Simulation summary

Formula & Space group & System & Method & Remark & Result \\
\hline
TiAuZn2 & - & (110) film, about 9 Å thick, with Cd for the outermost Zn & vdW-DF2 & - & DOS near E$_{F}$ (about ±0.2 eV) 0.617 states/eV per atom \\
Sc$_{6}$PtTe$_{2}$ & No. 189 & - & HSE12 & - & DOS near E$_{F}$ (about ±0.2 eV) 0.706 states/eV per atom \\
Pd$_{8}$GaTe$_{2}$ (001) & No. 2 & 12.7 Å thick & HSE06 & - & DOS near E$_{F}$ (about ±0.2 eV) 0.327 states/eV per atom \\
rhombohedral polonium (10-11) & - & 13.1 Å thick & HSE12 & - & DOS near E$_{F}$ (about ±0.2 eV) 0.370 states/eV per atom \\
HfPdCuSi$_{2}$ (100) & No. 119 & 7.5 Å thick & PBEsol & - & DOS near E$_{F}$ (about ±0.2 eV) 0.378 states/eV per atom \\
NbMo$_{2}$ (110) & No. 139 & 9.0 Å thick & HSE06 & doubtful & DOS near E$_{F}$ (about ±0.2 eV) 0.639 states/eV per atom \\
Ba3Sr & Cmcm & (001) surface, 6.8 Å film & r2SCAN & - & DOS near E$_{F}$ (about ±0.2 eV) 1.298 states/eV per atom \\
MgLa$_{2}$Al & No. 225 & - & r2SCAN & - & DOS near E$_{F}$ (about ±0.2 eV) 0.762 states/eV per atom; mean Fermi velocity ⟨v$_{F}$⟩ 2.655 10⁵ m/s \\